Calculated properties

rev-vdW-DF2 run on OH-terminated α-cristobalite SiO2(101) with 4.9 single Si-OH groups per nm², band of the Si-O stretch of OH bonded to Si (mixed with the motion of the slab's own bonds; bend of OH bonded to Si; the higher in wavenumber of 2 such; 6 modes per cell) at the reacting site before the step O-MoOCl3* + H2O → O-MoOCl2(OH)* + HCl (earlier: MoOCl4 binds at O-H and loses Cl as HCl), 1.6 nm² per periodic cell finished: average interatomic distance in the bonds that stretch = 1.635 Å